Computed values

When cubic Cs2LiLuCl6 in Fm-3m is calculated with PBEsol ΔSCF, the Stokes shift of the Ce³⁺ emission is 0.13 eV.
We ran DFT-HSE06 on monoclinic RuSi4P4 in Cc and found that its calculated minimum direct band gap is 2.15 eV.
When monoclinic lead magnesium tungstate in Cm is calculated with r2SCAN+rVV10, the theoretical density is 8.92 g/cm3 and the atomisation energy per atom is 5.46 eV atom⁻¹. Measurements on Pb2MgWO6 (C2221) find a density of 9190 kg/m³.
We ran DFT-HSE06 on tetragonal Cu6NbVSe8 in P-42m and found that its calculated electronic band gap is 1.81 eV.
When cotunnite-type uranium dioxide is calculated with DFT-r2SCAN, the magnetic moment is 0.67 μB per atom.
When cubic LuRh2In in Fm-3m is calculated with DFT-r2SCAN, the modulus of rigidity (G) is 72 GPa and the elastic modulus is 188 GPa.
We ran DFT-r2SCAN on tetragonal indium bismuthide in P4/nmm and found that its compression modulus is 30 GPa.
We ran r2SCAN+rVV10 on triclinic RbReNCl5 in P-1 and found that its theoretical density is 3.91 g/cm3, its energy relative to competing phases is 46 meV/atom and its atomisation energy per atom is 3.71 eV atom⁻¹.
When MnFe2Sb3O12 in I41md is calculated with r2SCAN+U, the theoretical density is 6.06 g/cm3 and the energy relative to competing phases is 11 meV/atom.
When tetragonal GdCu2Ge2 in I4/mmm is calculated with DFT-r2SCAN, the theoretical density is 8.45 g/cm3, the energy relative to competing phases is -68 meV/atom, the atomisation energy per atom is 4.46 eV atom⁻¹ and the density of states at the Fermi level is 0.23 per eV per atom.
When orthorhombic IrO2H in Pnnm is calculated with r2SCAN+rVV10, the ΔH_f is -0.85 eV atom⁻¹.
We ran DFT-PBE on tetragonal manganese(II) nitride in I4/mmm and found that its compression modulus is 103 GPa.
When tetragonal CsCuHgS2 in I-4m2 is calculated with DFT-r2SCAN, the magnetic moment is 0.00 μB per atom.
We ran r2SCAN+U+rVV10 on monoclinic MnScTiO4 in C2/c and found that its largest atom-resolved magnetic moment is 4.05 μ_B, its saturation magnetic polarisation J_s is 0.00 T and its energy advantage of parallel spin alignment over the best alternative arrangement is -19 meV per magnetic atom.
When tetragonal Sr2FeRuO6 in P4/mmm is calculated with DFT-r2SCAN, the ΔH_f is -2.20 eV atom⁻¹.
When triclinic YbPSO7 in P1 is calculated with DFT-r2SCAN (remark: the magnetic order is undecided), the largest atom-resolved magnetic moment is 0.94 μ_B, the saturation magnetic polarisation J_s is 0.07 T and the energy advantage of parallel spin alignment over the best alternative arrangement is 0.0 meV per magnetic atom.